First-principles data

- VWN2 in P-3m1, on the lattice of CrWN2: PET-OMat-S (machine-learned potential) lowest optical phonon frequency at Γ (imaginary shown as negative) 180.2 1/cm
- Al3AsSe3 in R3m: PET-OMat-S (machine-learned potential) lowest optical phonon frequency at Γ (imaginary shown as negative) 25.73 1/cm
- GeTi2O6 in C222: MACE-MPA-0 (machine-learned potential) lowest optical phonon frequency at Γ (imaginary shown as negative) -50.58 1/cm
- CuPt-ordered Ga2PAs in R3m: MACE-MPA-0 (machine-learned potential) lowest optical phonon frequency at Γ (imaginary shown as negative) 74.95 1/cm
- RuCoAl2 in P4/mmm: DFT (LDA) lowest optical phonon frequency at Γ (imaginary shown as negative) 187.7 1/cm
- CdCl2 in R-3m, +1.5% uniaxial strain along [1-100]: PET-OMat-S+D3(BJ) (machine-learned potential) lowest optical phonon frequency at Γ (imaginary shown as negative) 124.2 1/cm
- Rh2O3 in R-3c, +2% biaxial strain in the (0001) plane: DFT-PBE lowest optical phonon frequency at Γ (imaginary shown as negative) 185.5 1/cm
- W3S5Se in Cm, biaxially strained by +3% in the (001) plane: PBE+D3(BJ) lowest optical phonon frequency at Γ (imaginary shown as negative) 122.3 1/cm
- Au2ZnSnS4 in I-4: SevenNet-0 (machine-learned potential) lowest optical phonon frequency at Γ (imaginary shown as negative) -48.06 1/cm
- defect chalcopyrite HgAl2Se4 in I-4, biaxially strained by +1.5% in the (110) plane: DFT-PBEsol lowest optical phonon frequency at Γ (imaginary shown as negative) 48.54 1/cm, average ε_∞ 7.398, n_avg (long-wavelength limit, mean over directions) 2.720
- MgZn5P4 in P-42m: PET-OMat-S (machine-learned potential) lowest optical phonon frequency at Γ (imaginary shown as negative) -71.96 1/cm
- NiAs-type BaO, biaxially strained by +0.5% in the (0001) plane: DFT (r2SCAN) lowest optical phonon frequency at Γ (imaginary shown as negative) 77.99 1/cm, average ε_∞ 4.167, n_avg (long-wavelength limit, mean over directions) 2.041, Δn (n_e − n_o) 0.042 [observed: unstrained BaO (Fm-3m): refractive index 1.98 (at 589 nm, made by fusion); unstrained BaO (rock-salt, Fm-3m): electronic permittivity 3.8]
- GaAl2BN4 in Pmm2: MACE-MPA-0 (machine-learned potential) lowest optical phonon frequency at Γ (imaginary shown as negative) 158.6 1/cm
- LiFeP in P4/nmm: DFT (r2SCAN) lowest optical phonon frequency at Γ (imaginary shown as negative) 246.6 1/cm
- Mg3ZnO4 in Cmmm, uniaxially strained by -1.6% along [010]: PET-OMat-S (machine-learned potential) lowest optical phonon frequency at Γ (imaginary shown as negative) 138.6 1/cm
- 2H-WSSe, biaxially strained by +2% in the (0001) plane: GFN1-xTB (tight binding) (remark: doubtful: it relaxed to a cell whose proportions differ from the given one's by over 8%) lowest optical phonon frequency at Γ (imaginary shown as negative) 21.98 1/cm
- NaNbS3 in R3c: SevenNet-0+D3(BJ) (machine-learned potential) lowest optical phonon frequency at Γ (imaginary shown as negative) 70.87 1/cm
- GeSi2O6 in C2: PET-OMAD-S (machine-learned potential) lowest optical phonon frequency at Γ (imaginary shown as negative) 120.0 1/cm
- SnSiSSe3, free-standing 2D crystal: DFT (r2SCAN) lowest optical phonon frequency at Γ (imaginary shown as negative) 95.22 1/cm
- GaAlAsSb in I212121: PET-OMAD-S (machine-learned potential) lowest optical phonon frequency at Γ (imaginary shown as negative) 67.22 1/cm
- Ag3Co3Sn2 in R-3m: PET-OMat-S (machine-learned potential) lowest optical phonon frequency at Γ (imaginary shown as negative) 58.28 1/cm
- TiCoNi2Si8 in Cmmm: PET-OMat-S (machine-learned potential) lowest optical phonon frequency at Γ (imaginary shown as negative) -127.1 1/cm
- BaAg2ZrTe4 in Cmm2, uniaxially strained by +3% along [100]: DFT-PBE lowest optical phonon frequency at Γ (imaginary shown as negative) 26.82 1/cm
- Pb2SnSe3 in Immm: DFT-PBE lowest optical phonon frequency at Γ (imaginary shown as negative) -39.74 1/cm